Crystal; Space group; Theory; Remark; E_form [eV atom⁻¹]
Bi4Ge3O12; I-43d; OFR2; doubtful: it includes the strain energy of another functional's geometry; -1.5
MnFe2Co9; P4/mmm; rVV10; doubtful: it includes the strain energy of another functional's geometry; 0.1
Ta3NbV; C2/m, no. 12; r²SCAN+SOC; doubtful: it includes the strain energy of another functional's geometry; 0.0
ordered Mg0.2Cd0.8S; R3m, no. 160; MACE-MPA-0 (machine-learned potential); -; -0.8
ordered In0.5Ga0.5Sb; Pmc2_1, no. 26; SevenNet-l3i5+D3(BJ) (machine-learned potential); -; -0.1
CaIr2SiGe; I4mm; DFT (PBEsol); -; -0.8
PdNi2Zn3; P4/mmm, no. 123; GAM; doubtful: it includes the strain energy of another functional's geometry; -0.3
RhSb3Se4S4; C2/m, no. 12; rMS-RPBEl; doubtful: it includes the strain energy of another functional's geometry; -0.1
MoPt2Se2S3Te; P1; DFT (r2SCAN); doubtful: it includes the strain energy of another functional's geometry; -0.4
TiCr2Te5S; Cm, no. 8; r²SCAN+rVV10; doubtful: it includes the strain energy of another functional's geometry; -0.6
ThPbI6; P-31c; MS1; doubtful: it includes the strain energy of another functional's geometry; -1.1
W2VSe6; Cm, no. 8; PET-OMat-S (machine-learned potential); doubtful: it includes the strain energy of another functional's geometry; -0.6